First-principles data

Formula	Space group	Case	Functional	Remark	Result
freestanding (011)-oriented ZrO2 thin film 8 cation layers thick, cut from the ferroelectric orthorhombic Pca2_1 phase	-	polar c axis, coverage of 1 HF per 38 Å² on each face	one-shot HSE06 on r²SCAN+rVV10 orbitals and geometries	not checked against measurements; includes the effect of the field from its faces' net charge; it may have no barrier to the lower form; rough, as the bare film leaves this phase; only metastable	total-energy change on adsorption per HF added to the pristine slab (negative if stabilizing) -1.427 eV
IrSi	Pnma	free-standing 0.44 nm diameter [100] nanowire, 6 atoms per repeat, as Ir3Si3, 300 K, current along the wire	PBEsol on rescaled r²SCAN geometries	not checked against measurements; partly reconstructed from the ideal cut; very sensitive to the Fermi level	ballistic conductance G with a rigid -0.2 eV shift of the Fermi level 0.707 G₀; ballistic conductance G with a rigid -0.1 eV shift of the Fermi level 0.959 G₀; ballistic conductance G with a rigid +0.1 eV shift of the Fermi level 0.626 G₀; ballistic conductance G with a rigid +0.2 eV shift of the Fermi level 0.931 G₀